Simulation summary

Formula & Space group & Case & Theory & Result \\
\hline
dehydrated dioptase (CuSiO3) & - & - & r2SCAN+U+rVV10 & bulk elastic modulus 89 GPa \\
Cu2CoSe3 & C2 & - & r2SCAN+rVV10 & volume per atom 17.5 Å³ per atom \\
CuTa2Se5 & P21/m & spin-restricted & r2SCAN+rVV10 & volume per atom 22.0 Å³ per atom \\
Pa2AsS & R-3m & - & DFT (r2SCAN) & density 10.53 g/cm³; ΔE vs. competing phases -6 meV per atom; atomisation energy per atom 6.12 eV/atom; electronic density of states at the Fermi level N(EF) 1.31 per eV per atom \\